Computed values

| compound | theory | d(ad–Ru), shortest, most stable site [angstrom] | height h at the preferred adsorption site, above the top atom of the clean surface [angstrom] | Bader charge in the most favourable adsorption site [e] | magnitude of the Hirshfeld atomic spin population N↑ − N↓ of the adatom at the minimum-energy site [μ_B] | E(hcp) − E(fcc) [eV] |
|---|---|---|---|---|---|---|
| adsorbed Mn monomer on compressively strained Ru(0001) (1.5%, biaxial) | r2SCAN+rVV10 | 2.54 | 2.00 | 0.61 | 4.43 | -0.108 |